Calculated properties

| compound | symmetry | case | functional | ionization potential [eV] |
|---|---|---|---|---|
| Y3WO7 | C2221 | (001)-oriented surface, top layer Y2O3, then 2 O, from the bulk band edges | hybrid DFT (HSE06) | 2.91 |
| Ag2Sn3Se4 | C2/m | (001)-oriented surface, top layer Ag, then Se, from the bulk band edges | hybrid DFT (HSE06) | 5.12 |
| indium(III) selenide | Cc | (010)-oriented surface, top layer In, then Se, from the bulk band edges | r2SCAN+rVV10 | 6.36 |
| potassium heptafluoroprotactinate(V) | C2/c | (20-1)-oriented surface, top layer half a layer of F, then F, from the bulk band edges | hybrid DFT (HSE06) | 9.80 |